Computed values

A surface Mg atom (bonded to 5 O, and to O of the adsorbate; level with the adsorbate-free surface's top heavy atom; one of 3 alike) beside intact adsorbed Mo(CO)6 on bare MgO(100) (coverage 0.71 per nm²) was studied in PBEsol ΔSCF on r2SCAN+rVV10 geometries (remark: its lab check passed, but had no case like this; its calibration, in a metal, may not carry over; a bond of the surface opens), where its Mg 2p3/2 BE (vs. E_vac of the adsorbate-free surface, one-point calibration to experiment) equals 53.67 eV.